Relaxed structures from a DFT study of interstitial H near the interface of Al2O3 on In0.5Ga0.5As(110)

They can include metastable forms and reference structures, such as a clean host or a free molecule. Learned potentials proposed many of the starting structures, and made any amorphous part.

A periodic cell (Al60As54Ga30H5In24O90, charge +1), relaxed in r2SCAN:
263
Lattice="11.849 0 0 0 12.4576 0 0.4713 -0.3127 30.4117" pbc="T T T"
As 1.577 4.062 0.029
Ga 2.647 1.861 0.182
As 1.603 8.1 0.158
As 7.372 8.245 0.164
As 1.467 12.184 0.309
As 7.907 4.17 0.397
Ga 3.079 6.074 0.422
Ga 9.099 1.895 0.611
Ga 8.945 6.474 0.654
Ga 8.953 10.017 0.709
Ga 2.73 10.145 0.769
As 7.78 12.251 0.787
As 4.592 2.027 1.833
H 8.564 12.284 2.082
In 0.222 4.039 2.273
In 6.145 4.133 2.382
In 6.045 8.145 2.436
In 0.283 8.155 2.433
As 4.412 6.083 2.534
In 0.099 12.296 2.516
As 10.466 1.985 2.628
As 10.459 6.135 2.556
As 4.387 10.194 2.578
In 5.841 12.331 2.617
As 10.43 10.159 2.653
H 3.627 2.164 3.026
As 1.672 4.074 4.534
Ga 8.973 1.958 4.641
As 7.612 4.024 4.571
Ga 3.154 6.097 4.648
Ga 9.013 6.108 4.602
As 1.739 8.146 4.614
As 7.602 8.158 4.568
Ga 8.951 10.236 4.638
As 1.692 12.285 4.624
As 7.559 12.346 4.634
Ga 3.095 10.211 4.692
Ga 2.784 1.966 5.035
As 10.339 1.952 6.707
In 11.93 4.039 6.673
In 6.056 4.059 6.7
As 4.44 6.105 6.732
As 10.337 6.11 6.695
In 6.055 8.167 6.694
In 11.943 8.181 6.662
As 4.454 10.247 6.731
As 10.326 10.255 6.692
In 11.922 12.326 6.727
As 4.449 1.968 6.799
In 6.038 12.323 6.77
Ga 9.001 1.968 8.816
As 1.666 4.046 8.773
As 7.631 4.033 8.797
Ga 3.04 6.12 8.778
Ga 9.001 6.111 8.805
As 1.674 8.196 8.754
As 7.643 8.187 8.777
Ga 3.054 10.262 8.777
Ga 8.992 10.274 8.783
As 1.688 12.344 8.789
As 7.632 12.356 8.835
Ga 3.029 1.978 8.869
As 4.433 6.117 10.81
As 4.456 10.273 10.797
As 10.338 10.284 10.84
In 6.015 -0.083 10.915
In 11.949 -0.098 10.889
As 4.415 1.981 10.916
As 10.342 1.977 10.901
In 6.03 4.046 10.892
In 11.953 4.041 10.901
As 10.355 6.12 10.885
In 6.033 8.185 10.856
In 11.95 8.209 10.863
As 1.745 -0.124 12.936
Ga 3.095 6.134 12.877
As 1.739 8.217 12.903
Ga 3.141 10.282 12.875
Ga 8.889 10.319 12.852
As 7.562 -0.051 13.018
Ga 3.091 1.972 13.03
Ga 8.958 1.993 12.987
As 1.744 4.057 12.957
As 7.58 4.069 13.011
Ga 8.966 6.129 12.957
As 7.593 8.194 12.957
In 11.84 -0.135 14.88
In 11.904 8.283 14.921
As 10.25 10.269 14.85
As 4.54 10.357 14.901
As 10.437 2.021 14.99
As 4.367 6.141 14.985
As 10.398 6.134 14.987
In 5.997 4.066 15.146
In 12.024 4.076 15.053
In 5.989 8.194 15.057
As 4.443 1.979 15.155
In 6.206 -0.037 15.32
Ga 2.6 6.455 16.691
Ga 2.952 10.265 16.745
As 1.603 -0.091 16.933
Ga 8.915 10.266 16.923
Ga 2.795 2.035 17.015
As 7.918 3.822 17.001
Ga 9.002 6.02 17.018
As 1.309 8.445 17.137
As 7.568 8.065 17.18
Ga 9.6 1.752 17.334
As 1.499 4.261 17.325
As 7.8 -0.028 17.438
H 3.879 10.309 18.027
H 7.157 3.973 18.304
O 3.578 6.672 18.328
O 10.333 10.005 18.283
O 10.811 2.833 18.46
O 3.407 1.471 18.894
O 9.973 5.554 18.859
O 10.478 0.507 19.025
O 4.979 4.098 19.132
Al 11.343 4.449 19.084
Al 10.992 11.362 19.192
Al 2.114 0.164 19.292
Al 3.789 5.316 19.406
Al 3.872 7.881 19.572
Al 7.048 8.462 19.624
O 5.179 9.056 19.594
Al 9.747 9.124 19.725
O 8.054 9.892 19.692
O 0.797 11.201 19.733
O 8.773 7.682 19.881
Al 11.187 1.84 19.966
Al 4.03 2.709 19.983
O 6.273 11.59 20.075
O 2.782 4.105 20.24
O 1.124 1.376 20.289
Al 9.008 6.048 20.257
O 2.307 8.402 20.348
Al 4.864 10.64 20.343
O 3.211 11.317 20.262
O 5.947 2.328 20.395
Al 6.247 4.046 20.382
O 0.725 5.734 20.42
O 7.351 5.417 20.541
O 4.529 6.53 20.523
Al 1.897 10.14 20.542
Al 6.337 0.708 20.744
O 10.977 3.627 20.744
O 11.29 8.569 20.676
O 10.075 10.773 20.761
Al 8.11 11.222 20.767
Al 0.798 7.425 20.895
O 8.068 0.554 21.093
O 6.706 7.974 21.401
Al 1.663 4.636 21.5
Al 5.946 6.347 21.609
O 10.691 1.206 21.689
O 3.572 2.163 21.676
Al 1.883 1.801 21.814
O 5.448 4.519 21.917
O 9.843 5.955 21.874
Al 11.181 9.984 21.975
O 5.299 0.457 22.095
O 4.976 10.223 22.121
Al 9.032 1.425 22.226
Al 10.238 4.225 22.245
O 1.193 10.005 22.158
O 7.753 10.522 22.405
O 1.162 3.217 22.539
O 8.769 3.162 22.6
Al 6.458 9.282 22.551
O 2.626 5.471 22.724
O 0.582 7.124 22.713
O 1.45 0.515 22.992
Al 4.847 2.02 22.995
Al 10.639 7.186 23
Al 11.502 0.446 23.06
O 5.202 6.625 23.178
O 10.429 8.915 23.19
Al 4.781 11.654 23.239
Al 4.324 5.062 23.335
O 11.033 11.277 23.302
O 8.929 0.467 23.717
O 11.153 4.412 23.731
Al 1.97 9.708 23.715
O 2.901 8.229 23.838
O 6.465 2.014 23.916
Al 1.97 6.661 23.914
Al 7.95 11.415 23.962
Al 7.63 3.34 24.098
O 4.286 3.455 24.059
O 4.127 0.774 24.162
O 6.138 8.773 24.188
O 3.2 10.955 24.158
O 6.248 11.705 24.241
Al 0.487 3.021 24.316
O 11.199 1.581 24.369
Al 4.536 7.684 24.413
Al 2.394 0.58 24.523
O 6.972 4.802 24.632
O 10.142 6.744 24.623
Al 10.714 10.076 24.604
O 3.603 6.07 24.918
O 0.713 9.76 24.922
O 2.076 2.256 24.971
O 8.858 10.305 24.972
Al 9.529 1.307 25.218
Al 6.018 0.729 25.271
O 8.853 2.95 25.336
Al 11.253 5.369 25.27
O 0.919 6.442 25.392
Al 3.688 2.836 25.587
O 12.115 3.873 25.876
Al 6.565 8.558 25.904
O 7.714 0.512 25.976
Al 3.357 11.013 25.98
O 7.537 7.063 26.062
O 4.828 8.236 26.139
O 2.225 -0.101 26.155
Al 9.288 7.068 26.153
Al 6.877 5.359 26.261
O 4.984 1.817 26.363
O 10.773 10.34 26.381
O 4.916 11.511 26.41
Al 3.797 5.645 26.646
O 3.003 4.027 26.755
O 10.211 5.685 26.763
O 2.527 9.732 26.846
Al 0.658 9.979 26.775
Al 8.989 10.13 26.801
O 10.103 1.431 26.87
O 7.141 9.856 26.955
Al 9.017 3.091 27.131
O 5.397 5.471 27.052
Al 1.202 6.862 27.137
Al 1.334 3.715 27.295
O 9.457 8.399 27.295
O 2.921 6.995 27.445
O 7.774 4.365 27.456
Al 3.754 8.595 27.543
O 12.164 8.315 27.581
Al 7.942 0.384 27.733
O 0.964 1.993 27.813
Al 5.779 10.762 27.752
Al 1.806 0.37 27.881
O 0.752 5.33 27.946
O 0.512 11.518 27.917
O 9.089 11.502 27.991
Al 5.024 1.296 28.105
Al 11.105 1.88 28.223
O 6.298 -0.069 28.342
O 8.069 2.041 28.258
O 10.435 3.533 28.289
Al 10.872 5.242 28.349
O 4.738 9.612 28.537
O 3.385 0.863 28.573
Al 10.682 8.277 28.617
Al 7.016 3.402 28.838
Al 10.749 11.508 28.785
O 5.491 2.672 29.014
O 10.532 6.635 29.358
O 10.721 0.743 29.497
O 10.609 9.835 29.485
H 4.645 5.783 29.713

A periodic cell (Al60As54Ga30H5In24O90, net moment 1 μB), relaxed in r2SCAN:
263
Lattice="11.849 0 0 0 12.4576 0 0.4713 -0.3127 30.4117" pbc="T T T"
As 7.33 8.423 0.15
As 1.559 4.153 0.166
Ga 2.799 6.292 0.17
As 1.517 8.392 0.176
As 1.633 0.096 0.288
As 7.617 4.379 0.438
Ga 9.125 2.317 0.645
Ga 8.81 6.572 0.627
As 7.836 0.047 0.726
Ga 8.913 10.197 0.667
Ga 2.827 2.18 0.842
Ga 2.74 10.421 0.797
H 3.52 6.217 1.946
H 8.71 0.143 1.959
In 0.191 4.24 2.438
In 0.134 0.046 2.465
As 10.372 6.295 2.534
In 0.205 8.312 2.47
In 6.116 8.431 2.457
In 5.96 0.017 2.578
As 4.466 2.161 2.644
In 6.119 4.182 2.562
As 4.391 10.394 2.603
As 10.429 10.368 2.608
As 10.46 2.17 2.73
As 4.638 6.306 3.003
As 1.701 0.041 4.611
As 1.711 4.22 4.62
Ga 9.027 6.274 4.643
As 1.709 8.334 4.639
As 7.647 8.349 4.605
As 7.612 0.038 4.657
Ga 3.065 2.128 4.714
Ga 9.03 2.099 4.739
As 7.673 4.184 4.669
Ga 3.057 10.422 4.699
Ga 9.013 10.429 4.653
Ga 3.059 6.278 4.889
In 0.131 0.029 6.712
In 0.109 4.17 6.707
As 10.363 6.248 6.728
In 6.063 8.336 6.711
In 11.941 8.335 6.706
As 4.455 10.405 6.727
As 10.364 10.422 6.72
In 6.054 0.028 6.763
As 4.443 2.101 6.771
As 10.373 2.089 6.806
In 6.062 4.163 6.753
As 4.478 6.251 6.861
As 1.717 0.007 8.797
As 7.639 0.016 8.847
Ga 3.067 2.095 8.844
As 1.695 4.163 8.806
As 7.649 4.152 8.842
Ga 9.012 6.231 8.819
As 1.694 8.317 8.785
As 7.663 8.314 8.789
Ga 3.075 10.384 8.779
Ga 9.008 10.405 8.791
Ga 9.016 2.082 8.871
Ga 3.056 6.24 8.863
As 4.475 10.363 10.801
In 6.029 0.008 10.922
In 11.971 -0.004 10.883
As 4.431 2.07 10.92
As 10.362 2.068 10.942
In 6.047 4.133 10.924
In 11.971 4.131 10.912
As 4.456 6.211 10.873
As 10.375 6.213 10.9
In 6.054 8.279 10.862
In 11.962 8.306 10.883
As 10.354 10.382 10.852
As 1.758 -0.06 12.936
Ga 3.101 6.201 12.91
As 1.75 8.286 12.927
Ga 3.153 10.347 12.866
Ga 8.908 10.384 12.86
As 7.58 0.015 13.027
Ga 3.108 2.032 13.03
Ga 8.972 2.057 13.002
As 1.76 4.117 12.969
As 7.603 4.139 13.038
Ga 8.996 6.199 12.972
As 7.615 8.257 12.961
In 11.846 -0.104 14.869
As 10.255 10.304 14.867
As 4.574 10.404 14.87
As 10.447 2.054 14.994
As 4.373 6.177 15.006
As 10.439 6.186 15.004
In 5.996 8.227 15.043
In 11.944 8.348 14.967
In 5.994 4.098 15.149
In 12.034 4.106 15.052
As 4.446 2.008 15.166
In 6.226 0.005 15.32
Ga 2.601 6.455 16.701
Ga 3.038 10.33 16.744
As 1.599 -0.094 16.922
Ga 8.906 10.263 16.931
Ga 2.79 2.022 17.024
As 7.918 3.832 16.991
Ga 9.019 6.02 17.006
As 7.568 8.056 17.161
As 1.398 8.504 17.167
Ga 9.586 1.76 17.31
As 1.494 4.253 17.328
As 7.8 -0.019 17.452
H 4.019 10.482 17.978
H 7.172 3.995 18.301
O 3.579 6.603 18.334
O 10.32 9.958 18.281
O 10.816 2.785 18.451
O 3.394 1.411 18.895
O 9.975 5.513 18.851
O 10.455 0.45 19.038
O 4.975 4.02 19.13
Al 11.338 4.404 19.09
Al 10.972 11.309 19.205
Al 2.095 0.103 19.284
Al 3.783 5.237 19.396
Al 3.854 7.8 19.59
Al 7.03 8.402 19.605
O 5.15 8.981 19.566
Al 9.732 9.06 19.715
O 8.042 9.83 19.678
O 0.782 11.142 19.725
O 8.752 7.618 19.864
Al 11.158 1.784 19.964
Al 4.02 2.637 19.991
O 6.261 11.515 20.059
O 2.77 4.035 20.229
Al 8.992 5.986 20.244
O 3.186 11.237 20.247
O 1.097 1.322 20.268
Al 4.843 10.57 20.314
O 5.929 2.247 20.4
Al 6.242 3.962 20.382
O 0.7 5.653 20.407
O 2.288 8.319 20.356
O 7.341 5.34 20.53
O 4.513 6.447 20.527
Al 1.871 10.065 20.532
O 10.927 3.563 20.735
O 11.274 8.494 20.659
Al 6.307 0.624 20.75
O 10.063 10.701 20.762
Al 8.093 11.151 20.763
Al 0.776 7.347 20.892
O 8.036 0.475 21.109
O 6.685 7.897 21.377
Al 1.651 4.562 21.49
Al 5.936 6.266 21.598
O 10.657 1.148 21.692
O 3.541 2.095 21.674
Al 1.85 1.734 21.796
O 5.443 4.439 21.909
O 9.812 5.887 21.865
Al 11.164 9.903 21.976
O 5.234 0.359 22.07
O 1.172 9.918 22.148
O 4.969 10.134 22.088
Al 8.997 1.358 22.236
Al 10.188 4.152 22.237
O 7.755 10.427 22.389
O 1.128 3.15 22.518
Al 6.444 9.205 22.533
O 8.723 3.094 22.603
O 2.62 5.385 22.708
O 0.558 7.028 22.702
O 1.401 0.448 22.956
Al 4.815 1.915 22.996
Al 10.616 7.103 22.995
Al 11.452 0.371 23.064
O 5.197 6.532 23.168
O 10.404 8.829 23.176
Al 4.75 11.55 23.228
Al 4.323 4.966 23.332
O 11.024 11.19 23.305
O 8.926 0.385 23.715
O 11.115 4.332 23.71
Al 1.959 9.605 23.705
O 2.885 8.12 23.811
O 6.441 1.905 23.889
Al 1.954 6.561 23.901
Al 7.951 11.329 23.942
O 4.264 3.357 24.045
Al 7.576 3.246 24.112
O 3.205 10.832 24.115
O 4.079 0.679 24.155
O 6.12 8.687 24.167
O 6.252 11.631 24.18
Al 0.451 2.939 24.293
O 11.165 1.504 24.378
Al 4.519 7.59 24.388
Al 2.334 0.517 24.48
O 6.882 4.694 24.65
O 10.112 6.654 24.613
Al 10.707 9.985 24.606
O 3.591 5.966 24.904
O 0.675 9.598 24.89
O 2.048 2.189 24.952
O 8.863 10.219 24.954
Al 9.479 1.228 25.243
Al 5.998 0.601 25.283
O 8.805 2.876 25.348
Al 11.216 5.278 25.253
O 0.901 6.331 25.374
Al 3.683 2.727 25.579
O 12.07 3.788 25.845
Al 6.548 8.443 25.878
O 2.059 -0.253 26.023
O 7.71 0.424 25.972
Al 3.329 10.978 25.955
O 7.511 6.946 26.055
Al 9.261 6.966 26.146
O 4.83 8.072 26.115
O 5.014 1.754 26.341
Al 6.831 5.252 26.283
O 4.939 11.418 26.29
O 10.779 10.268 26.398
Al 3.777 5.542 26.629
O 2.975 3.928 26.736
O 2.552 9.6 26.732
Al 0.689 9.835 26.735
O 10.197 5.597 26.758
Al 8.955 10.034 26.775
O 10.047 1.375 26.899
O 7.117 9.75 26.904
O 5.36 5.354 27.103
Al 1.18 6.734 27.119
Al 8.975 2.995 27.165
Al 1.296 3.592 27.231
O 9.439 8.309 27.262
O 7.727 4.27 27.475
O 2.898 6.884 27.452
Al 3.748 8.495 27.484
O 12.147 8.185 27.556
Al 7.938 0.3 27.749
Al 5.756 10.684 27.681
Al 1.75 0.24 27.829
O 0.939 1.914 27.799
O 0.733 5.204 27.945
O 0.639 11.253 27.919
O 9.057 11.389 27.945
Al 4.959 1.152 28.086
O 3.4 0.468 28.218
O 6.282 -0.175 28.296
Al 11.074 1.764 28.29
O 7.998 1.966 28.29
O 10.398 3.448 28.306
Al 10.842 5.146 28.351
O 4.723 9.529 28.458
Al 10.658 8.188 28.596
Al 10.796 11.333 28.607
Al 6.903 3.303 28.843
O 5.388 2.523 29.045
O 10.924 0.437 29.349
O 10.478 6.553 29.343
O 10.582 9.74 29.447
H 4.647 5.988 29.85

A periodic cell (Al60As54Ga30H5In24O90, charge +1), relaxed in HSE06:
263
Lattice="11.849 0 0 0 12.4576 0 0.4713 -0.3127 30.4117" pbc="T T T"
As 1.627 3.88 0.21
As 7.379 8.249 0.201
As 1.653 8.299 0.221
As 1.597 12.338 0.344
As 7.839 4.122 0.409
Ga 9.085 1.877 0.624
Ga 3.466 6.751 0.589
Ga 8.925 6.438 0.65
Ga 8.971 10.018 0.712
As 7.762 12.257 0.83
H 2.692 4.787 0.859
Ga 2.783 10.321 0.919
Ga 2.772 1.882 0.966
H 8.591 12.271 2.102
In 0.202 4.058 2.453
In 6.171 4.139 2.474
In 0.297 8.194 2.499
In 6.188 8.255 2.541
As 10.477 1.978 2.634
As 10.47 6.17 2.552
As 10.464 10.206 2.646
In 0.175 12.318 2.557
As 4.493 2.102 2.656
As 4.552 6.2 2.679
As 4.471 10.253 2.664
In 5.898 12.398 2.734
As 1.726 4.113 4.606
As 7.674 4.092 4.621
Ga 9.074 6.158 4.646
Ga 3.093 2.042 4.735
Ga 9.016 2.003 4.672
Ga 3.127 6.172 4.713
As 1.759 8.229 4.658
As 7.695 8.231 4.658
Ga 3.103 10.312 4.737
Ga 9.041 10.306 4.69
As 1.749 12.393 4.657
As 7.635 12.382 4.7
In 0.148 -0.051 6.735
As 10.392 2.012 6.726
In 0.139 4.088 6.706
In 6.086 4.084 6.729
As 10.396 6.157 6.731
In 0.125 8.238 6.714
In 6.074 8.226 6.733
As 10.405 10.331 6.734
In 6.069 -0.057 6.806
As 4.474 2.02 6.779
As 4.485 6.149 6.753
As 4.494 10.312 6.755
As 1.729 -0.058 8.809
Ga 9.034 2.019 8.82
As 1.71 4.092 8.799
As 7.663 4.087 8.813
Ga 3.078 6.166 8.798
Ga 9.029 6.164 8.821
As 1.716 8.245 8.782
As 7.673 8.242 8.798
Ga 3.089 10.318 8.795
Ga 9.026 10.33 8.799
As 7.664 -0.051 8.859
Ga 3.083 2.027 8.851
As 4.471 6.162 10.825
As 4.492 10.319 10.811
In 11.981 -0.054 10.891
In 6.042 -0.037 10.929
As 4.447 2.023 10.919
As 10.381 2.021 10.896
In 6.056 4.086 10.893
In 11.985 4.084 10.907
As 10.393 6.164 10.894
In 6.061 8.231 10.869
In 11.978 8.254 10.876
As 10.374 10.329 10.855
As 1.755 -0.088 12.945
Ga 3.111 6.174 12.878
As 1.758 8.258 12.913
Ga 3.16 10.324 12.877
Ga 8.913 10.353 12.86
As 7.587 -0.014 13.025
Ga 3.111 2.001 13.028
Ga 8.979 2.03 12.961
As 1.767 4.092 12.959
As 7.605 4.109 13
Ga 8.997 6.17 12.96
As 7.615 8.228 12.964
In 11.845 -0.11 14.884
As 10.458 2.056 14.95
In 11.941 8.327 14.939
As 10.268 10.294 14.864
As 4.583 10.392 14.884
In 12.037 4.108 15.038
As 4.376 6.166 14.985
As 10.433 6.177 14.991
In 5.999 8.216 15.047
In 5.988 4.088 15.097
As 4.452 1.999 15.158
In 6.229 -0.003 15.319
Ga 2.601 6.459 16.694
Ga 3.017 10.305 16.739
As 1.618 -0.09 16.915
Ga 8.923 10.28 16.933
Ga 2.794 2.035 17.021
As 7.889 3.872 16.95
Ga 9.005 6.053 16.997
As 1.367 8.489 17.145
Ga 9.527 1.828 17.237
As 7.566 8.09 17.168
As 1.479 4.257 17.325
As 7.811 0.002 17.441
H 3.967 10.418 18.008
H 7.118 3.989 18.247
O 3.575 6.638 18.329
O 10.321 9.975 18.296
O 10.754 2.791 18.426
O 9.947 5.535 18.835
O 3.386 1.451 18.894
Al 11.289 4.399 19.043
O 10.451 0.454 19.056
O 4.968 4.061 19.134
Al 10.974 11.327 19.213
Al 2.088 0.136 19.281
Al 3.781 5.282 19.4
Al 3.85 7.846 19.575
Al 7.026 8.442 19.612
O 5.152 9.022 19.581
Al 9.723 9.097 19.73
O 8.035 9.868 19.692
O 0.785 11.17 19.727
Al 11.142 1.801 19.938
O 8.746 7.655 19.864
Al 4.01 2.68 19.985
O 6.253 11.562 20.066
O 2.77 4.08 20.231
Al 8.984 6.023 20.237
O 1.086 1.357 20.257
O 2.288 8.37 20.349
Al 4.842 10.61 20.325
O 3.188 11.28 20.253
O 5.921 2.297 20.413
Al 6.225 4.014 20.391
O 0.719 5.718 20.427
O 7.333 5.38 20.528
O 4.51 6.497 20.518
Al 1.878 10.107 20.535
O 10.923 3.6 20.703
O 11.263 8.526 20.685
Al 6.304 0.672 20.75
O 10.056 10.726 20.771
Al 8.085 11.195 20.766
Al 0.782 7.4 20.904
O 8.03 0.519 21.109
O 6.685 7.943 21.387
Al 1.651 4.621 21.484
Al 5.926 6.319 21.596
O 10.653 1.202 21.685
O 3.533 2.135 21.666
Al 1.84 1.788 21.775
O 5.435 4.498 21.914
O 9.815 5.929 21.854
Al 11.164 9.942 21.978
O 5.239 0.414 22.078
O 1.172 9.959 22.15
O 4.965 10.186 22.103
Al 8.997 1.408 22.223
Al 10.202 4.196 22.212
O 7.739 10.484 22.399
O 1.127 3.201 22.507
Al 6.439 9.252 22.539
O 8.731 3.142 22.598
O 2.608 5.435 22.721
O 0.559 7.088 22.719
Al 11.454 0.421 23.043
O 1.4 0.509 22.951
Al 4.808 1.972 22.979
Al 10.616 7.155 22.981
O 5.182 6.589 23.164
O 10.411 8.881 23.195
Al 4.749 11.607 23.23
Al 4.307 5.026 23.323
O 11.029 11.243 23.298
O 8.919 0.438 23.705
O 11.119 4.384 23.693
Al 1.945 9.662 23.708
O 2.874 8.183 23.83
O 6.434 1.972 23.887
Al 1.949 6.62 23.907
Al 7.937 11.388 23.947
O 4.259 3.414 24.032
Al 7.585 3.303 24.099
O 3.184 10.901 24.12
O 4.076 0.74 24.151
O 6.121 8.729 24.173
O 6.237 11.689 24.2
Al 0.448 2.993 24.265
O 11.167 1.558 24.353
Al 4.513 7.647 24.387
Al 2.335 0.568 24.468
O 10.104 6.701 24.6
Al 10.707 10.046 24.6
O 6.907 4.743 24.665
O 3.588 6.028 24.903
O 0.685 9.693 24.915
O 2.04 2.238 24.963
O 8.861 10.293 24.959
Al 9.497 1.284 25.206
Al 11.215 5.337 25.229
Al 5.998 0.689 25.252
O 8.81 2.918 25.338
O 0.894 6.386 25.386
Al 3.683 2.781 25.558
O 12.06 3.838 25.824
Al 6.537 8.499 25.887
Al 3.304 11.017 25.95
O 2.053 -0.192 26.027
O 7.7 0.477 25.953
O 7.507 7.002 26.066
Al 9.256 7.022 26.13
O 4.806 8.163 26.11
O 4.99 1.791 26.335
Al 6.83 5.303 26.291
O 4.898 11.445 26.32
O 10.764 10.305 26.387
Al 3.776 5.613 26.626
O 2.986 3.987 26.717
O 10.193 5.649 26.739
O 2.508 9.707 26.817
Al 0.648 9.936 26.764
Al 8.965 10.093 26.775
O 10.082 1.409 26.855
O 7.122 9.807 26.913
Al 8.968 3.036 27.136
O 5.358 5.438 27.097
Al 1.173 6.797 27.128
Al 1.309 3.66 27.181
O 9.433 8.358 27.262
O 2.888 6.955 27.435
O 7.717 4.291 27.477
Al 3.728 8.561 27.493
O 12.151 8.259 27.586
Al 7.893 0.327 27.71
Al 5.737 10.715 27.684
Al 1.753 0.334 27.773
O 0.935 1.993 27.82
O 0.744 5.237 27.942
O 0.501 11.472 27.947
O 9.057 11.462 27.968
Al 4.938 1.199 28.078
Al 11.07 1.85 28.212
O 6.261 -0.138 28.293
O 3.36 0.569 28.283
O 8.044 1.971 28.266
O 10.389 3.498 28.298
Al 10.849 5.198 28.316
O 4.737 9.546 28.478
Al 10.645 8.241 28.587
Al 10.715 11.473 28.745
Al 6.951 3.295 28.839
O 5.431 2.557 29.014
O 10.515 6.591 29.329
O 10.699 0.703 29.479
O 10.584 9.801 29.462
H 4.785 6.015 29.761
